Compound  Case  Theory  Remark  Average bond length for the stretching mode [Å]
α-cristobalite SiO<sub>2</sub>(101) surface with 4.9 single silanol groups per nm²  band of the O-H stretch of OH bonded to Si (one mode per cell) at the reacting site after the step Al-O-H* + HfCl4 → Al-O-HfCl3* + HCl (earlier: AlMe3 monomer binds at O-H and loses Me as CH4, then H2O replaces the grafted group's Me with OH, releasing CH4 (twice)), simulation cell of 1.6 nm²  rev-vdW-DF2  the product may have lower forms  0.973